Ba$_4$Ru$_2$WO$_{12}$ [R3m] by DFT-HSE06 -> calculated minimum direct energy gap 1.84 eV
C$_{10}$H$_{16}$Ga$_2$ [P2$_1$/c] by DFT-HSE06 -> calculated minimum direct energy gap 4.50 eV, calculated band gap in the presence of spin-orbit coupling 4.43 eV
NaCoZnH$_6$ [P312] by DFT-HSE06 -> calculated minimum direct energy gap 4.00 eV, calculated band gap in the presence of spin-orbit coupling 2.96 eV
HgZnO$_2$ [I$\bar{4}$2d] by DFT-HSE06 -> calculated minimum direct energy gap 0.28 eV, calculated band gap in the presence of spin-orbit coupling 0.24 eV, calculated SOC-corrected minimum direct gap 0.24 eV